At the HSE06 ΔSCF on r2SCAN+rVV10 geometries level, a surface Hf atom (bonded to 5 F and 2 O, and to O of the adsorbate; 1.2 Å below the adsorbate-free surface's top heavy atom) beside adsorbed atomic O on fluorinated (-111) facet of m-HfO2 (θ_F = 18.3 nm⁻²) (adsorbed at an areal density of 0.76/nm²) (remark: its lab check passed, but had no case like this; the surface is metastable, as it has a lower form; a bond of the surface opens; less sure for a transition metal in a compound) shows a Hf 4f7/2 core-level shift with respect to the substrate line of 1.60 eV.